Formula, Space group, Case, Method, Remark, Result
monoclinic Ag2SO3, P21/c, holes, HSE06 + spin-orbit coupling, -, maximum S²σ/τ at room temperature 9.8 ×10¹⁰ W/(m K² s); maximum S²σ/τ at 600 K 21 ×10¹⁰ W/(m K² s); maximum S²σ/τ at 900 K 28 ×10¹⁰ W/(m K² s)
tetragonal Ca2LaAgF8, I4/mmm, -, r²SCAN, -, rms displacement of F along c at 298 K 0.109 Å; 298 K rms displacement ⟨u_⊥c²⟩^(1/2) of fluorine atoms 0.106 Å
β-GeSe2, -, conduction electrons, HSE06, -, S at carrier concentration 1e+18 cm⁻³ and T = 300 K -518 μV/K; S at carrier concentration 1e+19 cm⁻³ and T = 300 K -324 μV/K; S at carrier concentration 1e+20 cm⁻³ and T = 300 K -152 μV/K; S at carrier concentration 1e+21 cm⁻³ and T = 300 K -22 μV/K
tetragonal NiPd3S4, P42/m, -, r2SCAN + spin-orbit coupling, "The undoped crystal's own electrons and holes change the coefficient by 10 μV/K or more up to 10¹⁸ per cm³ at 300 K, up to 10²⁰ at 600 K and up to 10²¹ at 900 K, and the second set's often at heavier doping and lower temperature too. Those values, of which some even have their sign reversed, hang on the gap, and on giving electrons and holes the same relaxation time. r2SCAN usually makes a gap too narrow. HSE06 gives these bands a gap of 1.06 eV", "S (undoped, 300 K) -198 μV/K; S (undoped, 600 K) -211 μV/K; S (undoped, 900 K) -195 μV/K"
beta-CdP2, -, holes, r2SCAN + spin-orbit coupling, -, S at carrier concentration 1e+18 cm⁻³ and T = 300 K 610 μV/K; S at carrier concentration 1e+19 cm⁻³ and T = 300 K 413 μV/K; S at carrier concentration 1e+20 cm⁻³ and T = 300 K 227 μV/K; S at carrier concentration 1e+21 cm⁻³ and T = 300 K 76 μV/K
tetragonal Zr2Ni2AlBi, I-42d, conduction electrons, r2SCAN + spin-orbit coupling, "The undoped crystal's own electrons and holes change the coefficient by 10 μV/K or more up to 10¹⁸ per cm³ at 600 K and up to 10¹⁹ at 900 K, and the second set's often at heavier doping and lower temperature too. Those values hang on the gap, and on giving electrons and holes the same relaxation time. HSE06 gives these bands a gap of 0.68 eV", S at carrier concentration 1e+18 cm⁻³ and T = 900 K -325 μV/K; S at carrier concentration 1e+19 cm⁻³ and T = 900 K -382 μV/K; S at carrier concentration 1e+20 cm⁻³ and T = 900 K -312 μV/K; S at carrier concentration 1e+21 cm⁻³ and T = 900 K -138 μV/K
monoclinic Zn2P2Se6, C2/m, -, HSE06, -, electronic contribution to the dielectric constant 7.09; refr. index 2.66; birefringence Δn 0.667; sub-bandgap reflectance 0.206; electronic polarizability 36.8 Å³ per formula unit
Ba4FeTaO8, Cmmm, at 300 K, r2SCAN+U, -, phonon frequency at 50% of cumulative κ_lat (grain size 100 nm) 65 cm-1; phonon frequency at 90% of cumulative κ_lat (grain size 100 nm) 270 cm-1
orthorhombic Sr5Sn2P6, Pbam, -, HSE06 + spin-orbit coupling, -, "Seebeck coefficient Sa of the undoped material at 600 K -663 μV/K; Seebeck coefficient Sa of the undoped material at 900 K -367 μV/K; b-axis Seebeck coefficient αb (undoped, T = 600 K) -556 μV/K; b-axis Seebeck coefficient αb (undoped, T = 900 K) -313 μV/K; intrinsic Scc(600 K) -180 μV/K; intrinsic Scc(900 K) -217 μV/K"
B8O, Cm, at 300 K, r²SCAN, -, median free path ℓ of the phonons that carry heat 410 nm; median speed of heat-carrying phonons 8.2 km/s; median heat-carrier lifetime 45 ps
triclinic BaS2O7, P-1, -, r²SCAN, -, E_hull 14 meV atom⁻¹; crystal binding energy relative to isolated atoms 4.72 eV/atom; ρ 2.74 g cm⁻³
orthorhombic AgAlTeS, I212121, conduction electrons, r2SCAN + spin-orbit coupling, -, maximum S²σ/τ at room temperature 1.9 ×10¹⁰ W/(m K² s); maximum S²σ/τ at 600 K 5.3 ×10¹⁰ W/(m K² s); maximum S²σ/τ at 900 K 9.6 ×10¹⁰ W/(m K² s)
Np(P2S6)2, I41/a, -, r²SCAN, -, Np RMS displacement per axis at 0 K 0.035 Å; P RMS displacement per axis at 0 K 0.052 Å; S RMS displacement per axis at 0 K 0.062 Å
Ag2FeSnSe4, Pmn21, -, r2SCAN+rVV10, without LO-TO splitting, ω_max(Γ) 244 cm-1
In2Te5(I), -, -, r2SCAN + spin-orbit coupling, "The undoped crystal's own electrons and holes change the coefficient by 10 μV/K or more up to 10¹⁸ per cm³ at 900 K, and the second set's often at heavier doping and lower temperature too. Those values hang on the gap, and on giving electrons and holes the same relaxation time. r2SCAN usually makes a gap too narrow. HSE06 gives these bands a gap of 1.22 eV", "S (undoped, 600 K) -248 μV/K; S (undoped, 900 K) -182 μV/K"
orthorhombic C6H8MnO4S2, P21212, -, HSE06, -, electronic contribution to the dielectric constant 2.92; refr. index 1.71; birefringence Δn 0.107; sub-bandgap reflectance 0.068; electronic polarizability 19.4 Å³ per formula unit